| Formula | Space group | Case | Theory | Remark | Result |
|---|---|---|---|---|---|
| monoclinic ordered TaSe0.25S2.75 | Pm | - | r2SCAN+D3(BJ) | - | minimum distance from Se to its nearest neighbors 2.457 Å; maximum first-shell Se–neighbour separation r_max 2.629 Å |
| monoclinic Ta2Se3 (tantalum selenide) | P21/m | - | r2SCAN | - | minimum distance from Se to its nearest neighbors 2.514 Å; maximum first-shell Se–neighbour separation r_max 3.074 Å |
| monoclinic Cd2 K2 S1 Se1 Te1 | Cm | - | HSE06 | - | minimum distance from Se to its nearest neighbors 2.714 Å; maximum first-shell Se–neighbour separation r_max 2.751 Å |
| monoclinic Ag2 Hg1 Se3 Si1 Te1 | Cm | - | HSE06 | - | minimum distance from Se to its nearest neighbors 2.285 Å; maximum first-shell Se–neighbour separation r_max 2.770 Å |
| monoclinic FrCsAu6Se4 (francium cesium gold selenide) | C2/m | - | HSE06 | - | minimum distance from Se to its nearest neighbors 2.440 Å; maximum first-shell Se–neighbour separation r_max 2.445 Å |
| monoclinic Cu4HfZrSe6 (copper hafnium zirconium selenide) | Pm | - | r2SCAN+D3(BJ) | - | minimum distance from Se to its nearest neighbors 2.441 Å; maximum first-shell Se–neighbour separation r_max 2.789 Å |
| monoclinic Fe1 O1 Se1 | P21/c | - | HSE06 | - | minimum distance from Se to its nearest neighbors 1.845 Å; maximum first-shell Se–neighbour separation r_max 2.369 Å |
| monoclinic C5H4N2Se2 | P21/m | - | r2SCAN+D3(BJ) | - | minimum distance from Se to its nearest neighbors 1.853 Å; maximum first-shell Se–neighbour separation r_max 1.886 Å |
| Hg3Zn5S6Se2 | P3m1 | -0.8% biaxial strain in the (0001) plane | r2SCAN | doubtful: the cell may not be fully relaxed | minimum distance from Se to its nearest neighbors 2.435 Å; maximum first-shell Se–neighbour separation r_max 2.623 Å |
| monoclinic Pb2 S1 Se7 Sn6 | Cm | - | r2SCAN+rVV10 | - | minimum distance from Se to its nearest neighbors 2.679 Å; maximum first-shell Se–neighbour separation r_max 3.199 Å |
| monoclinic Mo3 S7 Se1 V1 | Cm | - | r2SCAN+D3(BJ) | - | minimum distance from Se to its nearest neighbors 2.515 Å; maximum first-shell Se–neighbour separation r_max 2.521 Å |
| Cu4Hg2SnGeSe8 | Amm2 | +0.75% shear strain between [010] and [100] | r2SCAN | doubtful: the differences between the cells may be largely numerical noise or rounding | minimum distance from Se to its nearest neighbors 2.408 Å |
| monoclinic Cu2 S3 Se1 Sn1 Zn1 | Cc | - | r2SCAN | - | minimum distance from Se to its nearest neighbors 2.451 Å; maximum first-shell Se–neighbour separation r_max 2.551 Å |
| monoclinic S2 Se2 Ti1 Zr1 | P2/m | - | HSE06+D3 | - | minimum distance from Se to its nearest neighbors 2.559 Å; maximum first-shell Se–neighbour separation r_max 2.662 Å |
| ZnCdSe4 | P21/c | - | HSE06 | - | minimum distance from Se to its nearest neighbors 2.351 Å; maximum first-shell Se–neighbour separation r_max 2.835 Å |
| monoclinic As1 Au1 Se1 | P21/m | at 4.5 GPa | r2SCAN | doubtful | minimum distance from Se to its nearest neighbors 2.651 Å; maximum first-shell Se–neighbour separation r_max 2.947 Å |
| monoclinic Hf2 Se4 Ta1 Te2 | C2/m | - | r2SCAN+D3(BJ) | - | minimum distance from Se to its nearest neighbors 2.622 Å; maximum first-shell Se–neighbour separation r_max 2.699 Å |
| monoclinic Cd2 Pb4 S1 Se4 Te1 | C2 | - | HSE06 | - | minimum distance from Se to its nearest neighbors 2.756 Å; maximum first-shell Se–neighbour separation r_max 3.192 Å |
| monoclinic S2 Se3 Te1 W3 | Cm | - | HSE06+D3 | - | minimum distance from Se to its nearest neighbors 2.512 Å; maximum first-shell Se–neighbour separation r_max 2.527 Å |
| Nb2SeS | Cm | - | r2SCAN | - | minimum distance from Se to its nearest neighbors 2.556 Å; maximum first-shell Se–neighbour separation r_max 2.702 Å |
| monoclinic Sn3Se4 (tin selenide) | C2/m | - | r2SCAN | - | minimum distance from Se to its nearest neighbors 2.773 Å; maximum first-shell Se–neighbour separation r_max 3.027 Å |
| monoclinic S3 Se2 Te1 Zr3 | Cm | - | r2SCAN+D3(BJ) | - | minimum distance from Se to its nearest neighbors 2.662 Å; maximum first-shell Se–neighbour separation r_max 2.718 Å |
| Cd3Zn4SSe6 | Cm | - | HSE06 | - | minimum distance from Se to its nearest neighbors 2.455 Å; maximum first-shell Se–neighbour separation r_max 2.652 Å |
| PdGeS2Se | C2/m | - | r2SCAN+rVV10 | - | minimum distance from Se to its nearest neighbors 2.378 Å; maximum first-shell Se–neighbour separation r_max 2.440 Å |
| MoSe2 | C2/m | - | r2SCAN+rVV10 | - | minimum distance from Se to its nearest neighbors 2.501 Å; maximum first-shell Se–neighbour separation r_max 2.638 Å |